First-principles data

According to HSE06+MBD-FI (on r²SCAN+U+rVV10's structures), Ni₅(TeO₃)₄Br₂ (C2/c) (scheme: MBD-FI, parts: layers) has an exfoliation energy at the HSE06+MBD-FI level of 21.3 meV Å⁻².